First-principles data

Compound, Functional, Remark, Thermochemical threshold at 0 K [eV]
gas-phase dissociative ionization e⁻ + SiMe2(OtBu) → SiMe(OtBu) + CH3⁺ + 2 e⁻, PBE0-D3(BJ)//ωB97X-D3(BJ), not checked against measurements, 12.34